Computed values

crystal, space group, system, functional, remark, result
ZrIrSi, Pnma, -, rev-vdW-DF2, doubtful: it includes the strain energy of another functional's geometry, formation energy per atom -1.09 eV per atom
CuGeF₄, C2/c, 9 GPa, r2SCAN, -, magnetization M 0.17 μB per atom
Fe₆InSb, P4/mmm, -, SOGGA11, -, average volume per atom 14.8 Å³ per atom
Zn₆SSeTe₄, Cm, -, PBEsol, -, hole conductivity effective mass (directional harmonic mean) 0.252 m_0
BaIn₂, Imma, -, HSE06, -, density of electronic states g(E) within roughly 0.4 eV on either side of the Fermi level 0.218 states/eV per atom; polycrystalline shear modulus in the Voigt-Reuss-Hill approximation 26.03 GPa; aggregate Young's modulus Y (VRH) 62.13 GPa; Poisson's ratio νH in the Hill approximation 0.193; polycrystalline P-wave velocity 3.314 km s⁻¹; polycrystalline shear wave velocity 2.043 km s⁻¹
Zr₂Ru₆C, Fm-3m, using the Ti₂Ru₆C cell parameters, PBEsol, -, density of electronic states g(E) within roughly 0.2 eV on either side of the Fermi level 0.800 states/eV per atom
Rh₆NiPt, Cmmm, -, PBEsol, -, density of electronic states g(E) within roughly 0.2 eV on either side of the Fermi level 1.478 states/eV per atom; spin polarisation of the electronic states near the Fermi level -1.28 %; maximum local spin moment 0.393 μB
Y4C3, R-3m, at 4 GPa, r2SCAN, -, lattice parameter along the a axis 3.571 Å; length of lattice vector c 35.55 Å; density ρ 4.971 g/cc; mean nearest-neighbor separation 2.419 Å; mean distance d_avg of the 6 nearest atoms from the C site 2.500 Å